DFT results

Compound & Space group & Case & Theory & Remark & Result \\
\hline
Br4 Ca3 Cl4 Sr1 & Cm, No. 8 & - & r2SCAN & - & mean high-frequency relative permittivity 2.971; n_∞ (orientational average) 1.724 \\
Ag6 Nb1 S8 Ta1 & P4̄m2, No. 115 & - & PBEsol & - & mean high-frequency relative permittivity 5.200; n_∞ (orientational average) 2.280 \\
Al1 H1 Na1 P1 & P6₃mc, No. 186 & - & AM05 & - & mean high-frequency relative permittivity 5.858; n_∞ (orientational average) 2.420; linear birefringence (e-ray index minus o-ray index) -0.407 \\
Br1 Cl1 F2 Sr2 & P4mm, No. 99 & - & HLE16 & - & mean high-frequency relative permittivity 2.526; n_∞ (orientational average) 1.589; linear birefringence (e-ray index minus o-ray index) -0.030 \\
Sr2ZnO3 & Pnma & +2% biaxial strain in the (100) plane & r2SCAN+D3(BJ) & - & mean high-frequency relative permittivity 3.768; n_∞ (orientational average) 1.941 \\
N3 Na1 Zr2 & P3̄m1, No. 164 & - & PBEsol & - & mean high-frequency relative permittivity 8.231; n_∞ (orientational average) 2.869; linear birefringence (e-ray index minus o-ray index) -0.875 \\
C5 Pb1 Si4 & Imm2, No. 44 & - & PBEsol & doubtful & mean high-frequency relative permittivity 8.579; mean phonon thermal conductivity κ_ph at a temperature of 300 K 108.4 W/(m·K); direction-averaged lattice contribution to the thermal conductivity at room temperature with every element isotopically pure 116.4 W/(m·K); n_∞ (orientational average) 2.929 \\
As1 Be1 Cs2 P1 Rb2 & R3m, No. 160 & +1.5% (0001) biaxial strain & PBEsol & doubtful & mean high-frequency relative permittivity 4.928; n_∞ (orientational average) 2.220 \\